Simulation summary

According to r²SCAN, a neutral selenium antisite on the tin site (Se_Sn) (next to 6 S) in Hf2Sn2S7Se (Pm) (24-atom cell, from the pure elements) (remark: doubtful: it includes the strain energy of another functional's geometry) has an energy of formation of 2.3 eV.
According to HSE, Sc4Ir2Rh(0001) surface (R-3m) (21.9 Å film) has a mean density of states in a window of roughly ±0.2 eV centred on E_F of 0.514 states/eV per atom.
At the PET-OMat-S (machine-learned potential) level, Sr3MgIn2(110) surface (P4/mmm) (11.5 Å film) shows a specific surface energy of 0.4 J/m².
At the HSE level, a neutral vacant oxygen site (Va_O) in HfPt2O6 (P-31m) (27-atom cell) shows a calculated largest E_g near the Fermi energy of 2.150 eV and a calculated HOMO-LUMO energy gap ΔE_HL of 2.150 eV.
According to TASK, YIrPtSi2 (P4/nmm) has a mean density of states in a window of roughly ±0.4 eV centred on E_F of 0.263 states/eV per atom.
At the MS1 level, SrAlGaS4 (I222) shows a hole effective mass (harmonic mean over directions) of 0.952 m0 and a mixing enthalpy with respect to I422 SrAl2S4 and I422 SrGa2S4 of 0.236 meV per atom.
At the optB88-vdW level, a neutral tantalum antisite on the iridium site (Ta_Ir) in TaIrCu4 (F-43m) (24-atom cell) shows a mean density of states in a window of roughly ±0.4 eV centred on E_F of 0.631 states/eV per atom.
According to r²SCAN, AlGa4P2As3 (Cm) has a hole effective mass (harmonic mean over directions) of 0.204 m0 and a mixing enthalpy with respect to Imm2 Al5P2As3 and Imm2 Ga5P2As3 of -2.081 meV per atom.
At the r²SCAN level, germanium at the indium position (Ge_In) in InGa2AlP4 (Pmm2) (1 in 4) shows a lattice parameter a of 3.914 Å, a lattice constant b of 3.927 Å, a c-axis lattice parameter of 11.14 Å, an avg. dopant–NN distance (4 neighbors) of 2.422 Å and a lattice volume change on a per-atom basis of -0.956 %.
At the r²SCAN level, Y2AuSi2(100) surface (P4/mbm) (10.2 Å film) shows a mean distance to the closest neighbouring atom of 2.670 Å, a slab thickness d between the centres of the outermost atoms of 9.040 Å and a shortest interatomic distance of 2.414 Å.
According to PET-OMat-S (machine-learned potential), zinc at the indium position (Zn_In) in Pd9In2Sb (P4/mmm) (1 in 8) has a substitution energy E_sub of 0.6 eV.
At the HSE level, lutetium at the indium position (Lu_In) in InBi (P4/nmm) (6.25% Lu) shows a mean density of states in a window of roughly ±0.4 eV centred on E_F of 0.262 states/eV per atom.
According to r²SCAN+D3(BJ), V4ZnAlC2(11-20) surface (P-6m2) (7.2 Å film) has a mean density of states in a window of roughly ±0.2 eV centred on E_F of 0.740 states/eV per atom.
At the r²SCAN level, Sr2Sc2O5 (C2/m) shows a volume of 15 Å³/atom.
At the PET-OMat-S (machine-learned potential) level, ZrCoSi (Pnma) shows an E_f of -0.9 eV per atom.
At the PET-MAD-S 1.6 (machine-learned potential) level, CuTeSe (P213) shows a volume of 22 Å³/atom.